{"compound": "ZrB₂ (zirconium diboride)", "space_group": "P6/mmm, no. 191", "system": "rhodium diffusing interstitially", "method": "PBEsol on r2SCAN geometries", "remark": "not checked against measurements; may not be converged with the cell's size", "transition-state solution energy of Rh, highest saddle, vs. elemental bulk Rh [eV]": 10.41}
{"compound": "W", "space_group": "Pm-3n", "system": "Ag migration by the interstitial mechanism", "method": "RPBE on r2SCAN geometries", "remark": "not checked against measurements", "transition-state solution energy of Ag, highest saddle, vs. elemental bulk Ag [eV]": 9.67}
{"compound": "TaN (tantalum nitride)", "space_group": "P-62m, no. 189", "system": "cobalt diffusing interstitially", "method": "RPBE on r2SCAN geometries", "remark": "not checked against measurements; may not be converged with the cell's size", "transition-state solution energy of Co, highest saddle, vs. elemental bulk Co [eV]": 7.03}
{"compound": "HfB₂ (hafnium diboride)", "space_group": "P6/mmm, no. 191", "system": "tin diffusing interstitially", "method": "RPBE on r2SCAN geometries", "remark": "not checked against measurements; may not be converged with the cell's size", "transition-state solution energy of Sn, highest saddle, vs. elemental bulk Sn [eV]": 16.42}
{"compound": "WSi₂ (tungsten disilicide)", "space_group": "I4/mmm, no. 139", "system": "gallium diffusing interstitially", "method": "RPBE on r2SCAN geometries", "remark": "not checked against measurements; may not be converged with the cell's size; a lower, disordered structure isn't counted", "transition-state solution energy of Ga, highest saddle, vs. elemental bulk Ga [eV]": 6.73}
{"compound": "TiB₂ (titanium diboride)", "space_group": "P6/mmm, no. 191", "system": "iron diffusing interstitially", "method": "RPBE on r2SCAN geometries", "remark": "not checked against measurements; may not be converged with the cell's size", "transition-state solution energy of Fe, highest saddle, vs. elemental bulk Fe [eV]": 7.72}